First-principles data

HSE06 ΔSCF on r2SCAN geometries gives a Ga atom (with a share of the trapped electrons; neighbours O at 1.86, 1.90, 2.04 and 2.17 Å; nearest metal In at 2.71 Å; 1.86 Å from the defect) at an O vacancy with one H 2.8 Å away (charge -1; as H on metal; the missing O was bonded to 2 In and 2 Ga; the metals nearest to the vacant site are In at 1.8 Å, Ga at 1.9 Å, In at 2.2 Å, Ga at 2.5 Å and Ga at 3.6 Å) in amorphous indium-gallium oxide (2:1 In:Ga) (remark: not checked against measurements; a learned potential made the glass; metals trap two of the electrons, and in HSE06 such forms are almost never as stable as charge +1; includes a lasting rearrangement of the glass; without the cell's charged background, about 0.2 eV higher per unit of positive charge) a Ga 2p core-level binding energy shift relative to the Ga average in the defect-free film of -0.48 eV.